First-principles data

1. InGaZnO4 in R3m, -3% biaxial strain in the (11-20) plane: r2SCAN energy relative to the unstrained cell 16.53 meV/atom, mean in-plane stress, positive in tension -7.245 GPa
2. AgRhSi$_{2}$ in P2$_{1}$/m, no. 11: PET-OMat-S (machine-learned potential) volume 16.0 Å³ per atom
3. ordered Ge$_{1.5}$Si$_{0.5}$C in Cm, no. 8, at 5 GPa: PBEsol theoretical band gap 0.00 eV
4. Ag$_{5}$CoSn$_{2}$ in R3m, no. 160: PBEsol density 10.10 g/cm³, mean distance to the nearest neighbour 2.742 Å, lattice constant a 4.590 Å, lattice constant c 22.59 Å, mean distance from the Co site to its 8 nearest neighbours 2.756 Å
5. molybdenum diselenide in P2$_{1}$/m, no. 11, -3.6% biaxial strain in the (001) plane: HSE06+D3(BJ) theoretical band gap 0.00 eV; vs lab value: unstrained MoSe2 (2H, P63/mmc): band gap = 1.1 eV (indirect)
6. Pt$_{3}$Au$_{7}$ in Amm2, no. 38: optPBE-vdW density of states within about 0.2 eV of the Fermi level 0.475 states/eV per atom
7. Hf$_{4}$Ru$_{3}$Zn in P4/mmm, no. 123, on the lattice of Hf4Fe3Zn: r2SCAN bulk modulus 243 GPa
8. LaIrH$_{6}$ in R$\bar{3}$m, no. 166, on the lattice of LaCrH6: PBEsol shear modulus (Hill average) 48.65 GPa, Young's modulus (Hill average) 120.2 GPa, elastic constant C11 158.1 GPa, elastic constant C12 41.87 GPa, elastic constant C13 42.66 GPa, elastic constant C33 117.7 GPa
9. Co$_{2}$AuSn in P4/mmm, no. 123, +2% biaxial strain in the (100) plane: PET-OMat-S (machine-learned potential) lowest optical phonon at the zone centre (negative if imaginary) 78.22 cm⁻¹
10. Cu2SnO4 in C2/m: MACE-MPA-0 (machine-learned potential) formation energy -1.03 eV per atom
11. TaCo in Pm-3m, -3% biaxial strain in the (001) plane: LDA (remark: not the ground state) magnetic moment 0.08 μB per atom
12. Ag$_{5}$NiSn$_{2}$ in R3m, no. 160, on the lattice of Cu5NiSn2: OFR2 theoretical band gap 0.00 eV
13. yttrium disulfide in C2/m, no. 12, on the lattice of LuS2: HSE06 bulk modulus 90 GPa
14. Zr$_{3}$TiO in Pm$\bar{3}$m, no. 221: PBEsol volume 17.4 Å³ per atom
15. GdNb$_{2}$Al$_{4}$ in I4/mmm, no. 139: PBEsol formation energy -0.41 eV per atom
16. inverse perovskite Yb$_{3}$AlC, on the lattice of Yb3InC: PBEsol reflectance at 589 nm 44.32 %, refractive index at 589 nm 1.495, extinction coefficient at 589 nm 2.125, refractive index at 193 nm 0.685, extinction coefficient at 193 nm 1.307
17. Mg2CdSn3O6 in Cm: r2SCAN+D3(BJ) electron effective mass 0.29 electron masses
18. ZrMo$_{5}$ in Cmmm, no. 65: PET-OMat-S (machine-learned potential) formation energy -0.02 eV per atom
19. Mo$_{3}$Mn$_{5}$ in P4/mmm, no. 123: PBEsol magnetic moment 0.64 μB per atom
20. BaAuZn in Cmcm, no. 63: r2SCAN+SOC (remark: doubtful: it includes the strain energy of another functional's geometry) formation energy -0.60 eV per atom
21. HfTiAg in I4mm, no. 107: r2SCAN elastic Debye temperature 294.9 K
22. Ni$_{5}$InP in P4/mmm, no. 123: SevenNet-l3i5 (machine-learned potential) (remark: without LO-TO splitting) highest zone-center phonon 346 cm⁻¹
23. CdZnTe2 in Amm2: AM05 density of states within about 0.2 eV of the Fermi level 0.261 states/eV per atom, mean Fermi velocity 5.540 10⁵ m/s
24. TiMn$_{2}$Se$_{6}$ in P$\bar{3}$m1, no. 164, at 4 GPa: r2SCAN magnetic moment 0.67 μB per atom